Computed values

CoLaBN (space group P4/nmm, #129) by r²SCAN → mean atomic volume 12.8 Å³ per atom
RbScH₂P₂O₆ (space group P3̄m1, #164) by r²SCAN → mean atomic volume 15.6 Å³ per atom
AgTe₂I (space group P2₁/c, #14) by r2SCAN+rVV10 → mean atomic volume 33.5 Å³ per atom
CdTi₃Mg₃C₂ (space group R3m, #160) by r²SCAN → mean atomic volume 16.2 Å³ per atom